1. AgBSe2 [I-42d]: RPA@r2SCAN (remark: doubtful: it includes the strain energy of another functional's geometry) ΔE$_f$ -0.16 eV atom⁻¹
2. SrRbCsH$_4$ [Cmcm]: rVV10 (remark: doubtful: it includes the strain energy of another functional's geometry) ΔE$_f$ -0.40 eV atom⁻¹
3. ordered GaSb$_{0.5}$As$_{0.5}$ [Imm2]: r2SCAN (remark: doubtful: a label or description may not fit the structure that was computed) ΔE$_f$ -0.22 eV atom⁻¹
4. caesium bismuthide [P6$_3$/mmc]: PBEsol ΔE$_f$ -0.38 eV atom⁻¹